Calculated properties

crystal & symmetry & system & theory & remark & softest optical mode frequency at q = 0 (negative if unstable) [cm⁻¹] \\
\hline
RuPtO4 & Cmmm & -2.4% biaxial strain in the (001) plane & HISS & doubtful: the run may have ended in a false, metastable or unconverged electronic or spin state & -748.2 \\
chalcopyrite CuBSe$_2$ & - & -4.5% biaxial strain in the (100) plane & PET-OMat-S (machine-learned potential) & - & 47.59 \\